DFT results

LAK with a full core hole on r2SCAN geometries predicts that an O atom (of a hydroxyl; neighbours In at 2.26 Å (which has 6 O), In at 2.32 Å (5 O), In at 2.41 Å (6 O); H at 0.990 Å; 0.99 Å from the defect) at interstitial H (charge +1; as a hydroxyl; nearest metals In at 2.6 Å, In at 2.7 Å, In at 2.9 Å, In at 3.0 Å and In at 3.2 Å) in non-crystalline In-Zn oxide of metal composition In:Zn = 5:1 (remark: such values missed their lab check; a learned potential made the glass) has a change in oxygen K-edge X-ray absorption onset energy from that of the same atom without the defect of 2.17 eV and a shift in the center of gravity of the O K-edge absorption relative to the same atom without the defect of 1.00 eV.
LAK with a full core hole on r2SCAN geometries predicts that an O atom (of a hydroxyl; neighbours In at 2.18 Å (which has 6 O), In at 2.19 Å (6 O); H at 0.970 Å; 0.97 Å from the defect) at interstitial H (charge +1; as a hydroxyl; nearest metals In at 2.7 Å, In at 2.8 Å, Zn at 2.9 Å, Zn at 2.9 Å and Ga at 3.1 Å) in a-InGaZnO (In:Ga:Zn = 1:1:2) (remark: such values missed their lab check; a learned potential made the glass) has a change in oxygen K-edge X-ray absorption onset energy from that of the same atom without the defect of 1.94 eV and a shift in the center of gravity of the O K-edge absorption relative to the same atom without the defect of 0.86 eV.
LAK with a full core hole on r2SCAN geometries gives an O atom (neighbours In at 2.01 Å (which has 4 O), In at 2.14 Å (5 O), In at 2.24 Å (6 O); 2.52 Å from the defect) at an O vacancy (charge 0; the missing O was bonded to 2 In and 1 Ga; nearest metals In at 1.6 Å, Ga at 1.7 Å, In at 2.2 Å, In at 3.1 Å and Zn at 3.5 Å) in a-InGaZnO (In:Ga:Zn = 3:1:1) (remark: such values missed their lab check; a learned potential made the glass) a change in oxygen K-edge X-ray absorption onset energy from that of the same atom without the defect of -0.29 eV and a shift in the center of gravity of the O K-edge absorption relative to the same atom without the defect of -0.16 eV.
r2SCAN with half a core hole gives an O atom (neighbours Zn at 1.83 Å (which has 3 O), Zn at 1.97 Å (5 O), In at 2.04 Å (4 O); 2.59 Å from the defect) at an O vacancy (charge +2; the missing O was bonded to 1 In and 3 Zn; nearest metals Zn at 1.9 Å, Zn at 2.3 Å, Zn at 2.4 Å, In at 2.5 Å and In at 3.3 Å) in non-crystalline In-Zn oxide of metal composition In:Zn = 2:1 (remark: such values missed their lab check; a learned potential made the glass) a change in oxygen K-edge X-ray absorption onset energy from that of the same atom without the defect of 0.14 eV and a shift in the center of gravity of the O K-edge absorption relative to the same atom without the defect of -0.30 eV.
r2SCAN with half a core hole predicts that an O atom (of a hydroxyl; neighbours Ga at 1.85 Å (which has 4 O), Ga at 1.99 Å (5 O); H at 0.982 Å; 0.98 Å from the defect) at interstitial H (charge +1; as a hydroxyl; nearest metals Ga at 2.3 Å, Zn at 2.5 Å, Zn at 2.6 Å, Ga at 2.6 Å and Zn at 2.8 Å) in amorphous InGaZnO4 generated with a cooling rate of 270 K/ps (remark: such values missed their lab check; a learned potential made the glass; includes a lasting rearrangement of the glass) has a change in oxygen K-edge X-ray absorption onset energy from that of the same atom without the defect of 2.10 eV and a shift in the center of gravity of the O K-edge absorption relative to the same atom without the defect of 1.24 eV.
LAK with a full core hole on r2SCAN geometries gives an O atom (neighbours Ga at 1.84 Å (which has 4 O), Ga at 1.91 Å (5 O), In at 2.22 Å (5 O); 2.49 Å from the defect) at an O vacancy (charge 0; the missing O was bonded to 1 In and 2 Ga; nearest metals Ga at 1.5 Å, In at 1.9 Å, Ga at 2.4 Å, Ga at 3.3 Å and Ga at 3.7 Å) in a-InGaZnO (In:Ga:Zn = 2:3:1) (remark: such values missed their lab check; a learned potential made the glass) a change in oxygen K-edge X-ray absorption onset energy from that of the same atom without the defect of -0.25 eV and a shift in the center of gravity of the O K-edge absorption relative to the same atom without the defect of -0.18 eV.
r2SCAN with a full core hole predicts that an O atom (of a hydroxyl; neighbours Ga at 1.89 Å (which has 4 O), Ga at 2.00 Å (5 O); H at 0.967 Å; 0.97 Å from the defect) at interstitial H (charge +1; as a hydroxyl; nearest metals Ga at 2.5 Å, Ga at 2.5 Å, Ga at 2.7 Å, Ga at 2.8 Å and Ga at 3.1 Å) in amorphous In-Ga oxide (In:Ga = 1:5) (remark: such values missed their lab check; a learned potential made the glass) has a change in oxygen K-edge X-ray absorption onset energy from that of the same atom without the defect of 1.29 eV and a shift in the center of gravity of the O K-edge absorption relative to the same atom without the defect of 0.70 eV.
r2SCAN with a full core hole gives an O atom (of a hydroxyl; neighbours Ga at 1.90 Å (which has 4 O), Ga at 1.90 Å (4 O); H at 0.969 Å; 0.97 Å from the defect) at interstitial H (charge +1; as a hydroxyl; nearest metals Ga at 2.5 Å, Ga at 2.5 Å, Ga at 2.8 Å, Zn at 3.1 Å and Zn at 3.3 Å) in non-crystalline Ga-Zn oxide of metal composition Ga:Zn = 5:1 (remark: such values missed their lab check; a learned potential made the glass) a change in oxygen K-edge X-ray absorption onset energy from that of the same atom without the defect of 2.53 eV and a shift in the center of gravity of the O K-edge absorption relative to the same atom without the defect of 1.35 eV.
LAK with a full core hole on r2SCAN geometries gives an O atom (neighbours Ga at 1.86 Å (which has 5 O), Ga at 1.87 Å (5 O), Ga at 1.94 Å (5 O); 2.64 Å from the defect) at an O vacancy (charge 0; the missing O was bonded to 1 In, 1 Ga and 1 Zn; nearest metals In at 2.3 Å, Zn at 2.3 Å, Ga at 2.6 Å, Ga at 2.6 Å and Zn at 3.2 Å) in a-InGaZnO (In:Ga:Zn = 1:4:1) (remark: such values missed their lab check; a learned potential made the glass; it may ionize in a larger cell; includes a lasting rearrangement of the glass) a change in oxygen K-edge X-ray absorption onset energy from that of the same atom without the defect of -0.27 eV and a shift in the center of gravity of the O K-edge absorption relative to the same atom without the defect of 0.34 eV.
r2SCAN with a full core hole gives an O atom (of a hydroxyl; neighbours Ga at 1.89 Å (which has 4 O), In at 2.23 Å (6 O); H at 0.975 Å; 0.98 Å from the defect) at interstitial H (charge +1; as a hydroxyl; nearest metals Ga at 2.5 Å, In at 2.7 Å, In at 3.0 Å, Zn at 3.0 Å and Ga at 3.1 Å) in a-InGaZnO (In:Ga:Zn = 1:2:1) (remark: such values missed their lab check; a learned potential made the glass) a change in oxygen K-edge X-ray absorption onset energy from that of the same atom without the defect of 2.21 eV and a shift in the center of gravity of the O K-edge absorption relative to the same atom without the defect of 1.02 eV.
LAK with a full core hole on r2SCAN geometries predicts that the O atom (of those within 4 Å) whose 1s level changes most at an O vacancy (charge 0) in non-crystalline Ga-Zn oxide of metal composition Ga:Zn = 1:1 (remark: such values missed their lab check; a learned potential made the glass; some sites include a lasting rearrangement of the glass) has a shift of the O K-edge absorption onset relative to the same atom without the defect, mean over the 4 sites bonded to 3 Ga of -0.51 eV, a mean change in the oxygen K-edge X-ray absorption onset energy of the same atom on introducing the defect (6 sites coordinated to 1 Ga and 2 Zn) of -0.34 eV, a mean change in the oxygen K-edge X-ray absorption onset energy of the same atom on introducing the defect (5 sites coordinated to 1 Ga and 3 Zn) of 0.16 eV, a 32-site average of the O K-edge NEXAFS centroid shift with respect to the same atom in the defect-free cell of 0.04 eV, a minimum signed shift among 32 sites of the O K-edge NEXAFS centroid from that of the same atom in the defect-free cell of -0.46 eV and an O K-edge absorption centroid shift relative to the same atom without the defect, maximum over 32 sites of 0.55 eV.
LAK with a full core hole on r2SCAN geometries predicts that an O atom (neighbours Ga at 1.82 Å (which has 4 O), Ga at 1.83 Å (4 O), Zn at 2.02 Å (4 O); 2.28 Å from the defect) at an O vacancy (charge +2; the missing O was bonded to 3 Ga; nearest metals Ga at 2.3 Å, Ga at 2.4 Å, Ga at 2.7 Å, Zn at 2.9 Å and Ga at 3.1 Å) in amorphous Ga-Zn oxide (Ga:Zn = 2:1) (remark: such values missed their lab check; a learned potential made the glass; includes a lasting rearrangement of the glass) has a change in oxygen K-edge X-ray absorption onset energy from that of the same atom without the defect of -0.02 eV and a shift in the center of gravity of the O K-edge absorption relative to the same atom without the defect of -0.42 eV.
r2SCAN with a full core hole gives an O atom (neighbours Ga at 1.85 Å (which has 3 O), Zn at 1.93 Å (5 O), In at 2.07 Å (5 O); 2.33 Å from the defect) at an O vacancy (charge 0; the missing O was bonded to 1 In and 2 Ga; nearest metals Ga at 1.1 Å, Ga at 1.7 Å, In at 2.6 Å, In at 3.0 Å and Zn at 3.3 Å) in amorphous In-Ga-Zn oxide (In:Ga:Zn = 2:1:1) (remark: such values missed their lab check; a learned potential made the glass) a change in oxygen K-edge X-ray absorption onset energy from that of the same atom without the defect of -1.05 eV and a shift in the center of gravity of the O K-edge absorption relative to the same atom without the defect of 0.53 eV.
LAK with a full core hole on r2SCAN geometries gives an O atom (of a hydroxyl; neighbours In at 2.15 Å (which has 6 O), In at 2.16 Å (6 O); H at 0.969 Å; 0.97 Å from the defect) at interstitial H (charge +1; as a hydroxyl; nearest metals In at 2.5 Å, In at 2.6 Å, In at 2.8 Å, Ga at 2.9 Å and In at 3.0 Å) in non-crystalline In-Ga oxide of metal composition In:Ga = 2:1 (remark: such values missed their lab check; a learned potential made the glass; includes a lasting rearrangement of the glass) a change in oxygen K-edge X-ray absorption onset energy from that of the same atom without the defect of 1.03 eV and a shift in the center of gravity of the O K-edge absorption relative to the same atom without the defect of 0.30 eV.
r2SCAN with half a core hole predicts that an O atom (neighbours Zn at 2.03 Å (which has 4 O), In at 2.18 Å (4 O), In at 2.42 Å (5 O), In at 2.42 Å (6 O); 2.07 Å from the defect) at an O vacancy (charge +2; the missing O was bonded to 1 In and 2 Zn; nearest metals Zn at 2.0 Å, Zn at 2.1 Å, In at 2.2 Å, Zn at 3.4 Å and Zn at 3.6 Å) in amorphous In-Zn oxide (In:Zn = 1:1) (remark: such values missed their lab check; a learned potential made the glass) has a change in oxygen K-edge X-ray absorption onset energy from that of the same atom without the defect of -1.11 eV and a shift in the center of gravity of the O K-edge absorption relative to the same atom without the defect of -0.91 eV.
LAK with a full core hole on r2SCAN geometries predicts that an O atom (of a hydroxyl; neighbours Zn at 2.05 Å (which has 5 O), In at 2.26 Å (6 O), In at 2.27 Å (6 O); H at 0.968 Å; 0.97 Å from the defect) at interstitial H (charge +1; as a hydroxyl; nearest metals Zn at 2.5 Å, In at 2.7 Å, In at 2.8 Å, In at 2.8 Å and In at 3.4 Å) in amorphous In-Ga-Zn oxide (In:Ga:Zn = 10:1:1) (remark: such values missed their lab check; a learned potential made the glass) has a change in oxygen K-edge X-ray absorption onset energy from that of the same atom without the defect of 1.84 eV and a shift in the center of gravity of the O K-edge absorption relative to the same atom without the defect of 0.95 eV.
r2SCAN with a full core hole predicts that an O atom (of a hydroxyl; neighbours Ga at 1.93 Å (which has 4 O), Zn at 2.09 Å (4 O); H at 0.971 Å; 0.97 Å from the defect) at interstitial H (charge +1; as a hydroxyl; nearest metals Ga at 2.5 Å, Zn at 2.6 Å, In at 3.0 Å, Zn at 3.0 Å and Zn at 3.1 Å) in a-InGaZnO (In:Ga:Zn = 1:3:6) (remark: such values missed their lab check; a learned potential made the glass) has a change in oxygen K-edge X-ray absorption onset energy from that of the same atom without the defect of 1.78 eV and a shift in the center of gravity of the O K-edge absorption relative to the same atom without the defect of 0.89 eV.
r2SCAN with half a core hole predicts that an O atom (of a hydroxyl; neighbours Ga at 1.87 Å (which has 4 O), In at 2.18 Å (5 O); H at 0.990 Å; 0.99 Å from the defect) at interstitial H (charge +1; as a hydroxyl; nearest metals In at 2.5 Å, Ga at 2.5 Å, Zn at 2.9 Å, In at 2.9 Å and In at 3.1 Å) in amorphous In-Ga-Zn oxide (In:Ga:Zn = 5:1:3) (remark: such values missed their lab check; a learned potential made the glass; includes a lasting rearrangement of the glass) has a change in oxygen K-edge X-ray absorption onset energy from that of the same atom without the defect of 2.21 eV and a shift in the center of gravity of the O K-edge absorption relative to the same atom without the defect of 1.77 eV.
r2SCAN with a full core hole predicts that the O atom (of those within 4 Å) whose 1s level changes most at an O vacancy (charge 0) in a-InGaZnO (In:Ga:Zn = 4:2:3) (remark: such values missed their lab check; a learned potential made the glass; some sites may ionize in a larger cell; some sites include a lasting rearrangement of the glass) has a ΔE_onset(O K-edge), defect minus pristine at the same atom, mean of 3 sites bonded to 2 In, 1 Ga and 1 Zn of -0.15 eV, a mean change in the oxygen K-edge X-ray absorption onset energy of the same atom on introducing the defect (4 sites coordinated to 3 In and 1 Zn) of -0.32 eV, a ΔE_onset(O K-edge), defect minus pristine at the same atom, mean of 4 sites bonded to 1 In, 1 Ga and 1 Zn of -0.31 eV, a 23-site average of the O K-edge NEXAFS centroid shift with respect to the same atom in the defect-free cell of -0.01 eV, a minimum signed shift among 23 sites of the O K-edge NEXAFS centroid from that of the same atom in the defect-free cell of -0.33 eV and an O K-edge absorption centroid shift relative to the same atom without the defect, maximum over 23 sites of 0.42 eV.
LAK with a full core hole on r2SCAN geometries predicts that an O atom (of a hydroxyl; neighbours Zn at 2.00 Å (which has 5 O), Zn at 2.00 Å (4 O), Zn at 2.02 Å (4 O); H at 1.022 Å; 1.02 Å from the defect) at interstitial H (charge +1; as a hydroxyl; nearest metals Zn at 2.4 Å, Zn at 2.4 Å, Zn at 2.4 Å, Zn at 2.5 Å and Zn at 2.5 Å) in amorphous In-Zn oxide (In:Zn = 1:5) (remark: such values missed their lab check; a learned potential made the glass) has a change in oxygen K-edge X-ray absorption onset energy from that of the same atom without the defect of 2.07 eV and a shift in the center of gravity of the O K-edge absorption relative to the same atom without the defect of 1.43 eV.